MgThUO6 (space group P-31c)
functional: r²SCAN
formation energy per atom: -3.46 eV per atom

Na3Tl4AgI8 (space group R-3m)
functional: r2SCAN+rVV10
formation energy per atom: -0.92 eV per atom